low-density non-crystalline InGaZnO4 (mass density 5.24 g/cm³), In atom (neighbours O at 2.09, 2.12, 2.16, 2.16 and 2.21 Å; nearest metal Ga at 3.00 Å; 4.37 Å from the defect) at interstitial H (charge 0; as H on metal; nearest metals Zn at 1.7 Å, Zn at 1.8 Å, In at 3.0 Å, Zn at 3.1 Å and Ga at 3.5 Å) by r2SCAN (remark: a learned potential made the glass; the structure isn't a minimum in HSE06; this form is never the stable one in HSE06) => N_s↑ − N_s↓ in the atom's PAW sphere -0.002 electrons, p-electron spin moment of the atom within its PAW sphere 0.001 electrons, d-projected spin population within the atomic PAW sphere 0.002 electrons